formula, symmetry, case, method, remark, result
PtTiY, "P-62m, hexagonal", -, PBEsol+DMFT, -, highest long-lived on-site d-electron moment in the paramagnetic (PM) phase 0.315 μB; largest equal-time local magnetic moment of any d shell 1.668 μB; effective mass enhancement 1.227
Pd3Ag13, Amm2, "Zn substituting for Pd (next to 11 Ag and 1 Pd), 1 in 6", vdW-DF3-opt1, doubtful: it includes the strain energy of another functional's geometry, energy of substitution 0.09 eV